Calculated properties

| crystal | space group | functional | formation energy [eV per atom] |
|---|---|---|---|
| AsTe | I4/mmm | PET-OMat-S (machine-learned potential) | 0.08 |
| SrPd2SiAs | I4mm | HSE06 hybrid DFT | -0.90 |
| AuInSn2 | P4/mmm | vdW-DF2 | 0.00 |
| La2Al2Te | R-3m | HSE06 hybrid DFT | -1.12 |
| AgSn4 | Ccce | HSE06 hybrid DFT | 0.12 |
| CoNi4Pd | Cmmm | r2SCAN meta-GGA | 0.04 |
| AsBInP | Pmm2 | HSE06 hybrid DFT | 0.02 |
| Ca2La4PdPt5 | I4/mmm | r2SCAN meta-GGA | -1.05 |
| Ga4Ti2Zr | I4/mmm | r2SCAN meta-GGA | -0.59 |
| NbSi | Pnma | HSE06 hybrid DFT | -0.65 |
| C6Si5Sn | P31m | PET-MAD-S 1.6 (machine-learned potential) | -0.11 |
| Cd2Mg2S5Zn | Cm | GGA-PBEsol | -0.98 |
| Al2TaTi | Pmmm | PET-OMAD-S (machine-learned potential) | -0.33 |
| LuNbS4 | I41/a | r2SCAN meta-GGA | -1.42 |
| ZrTaFe2 | P4/mmm | r2SCAN meta-GGA | -0.03 |
| HfSnO4 | I41/amd | r2SCAN meta-GGA | -2.56 |